DFT results

When Al<sub>2</sub>ZnNi<sub>4</sub>Y (R-3m) is calculated with r2SCAN meta-GGA, the Y 4d orbital occupancy per atom is 2.1, the DOS-weighted average of E − E<sub>F</sub> over occupied Y 4d states is -1.93 eV, the Ni 3d orbital occupancy per atom is 9.0, the DOS-weighted average of E − E<sub>F</sub> over occupied Ni 3d states is -1.90 eV, the Zn 3d orbital occupancy per atom is 9.9 and the DOS-weighted average of E − E<sub>F</sub> over occupied Zn 3d states is -7.55 eV.